Crystal	Symmetry	Functional	Remark	Enthalpy of mixing ΔH$_{mix}$ from the R3m end members CdHgZn$_{2}$S$_{4}$ and CdHgZn$_{2}$Se$_{4}$ [meV/atom]
Cd2Hg2Zn4Se7S	Pm	ωB97X	doubtful: it includes the strain energy of another functional's geometry	-5.025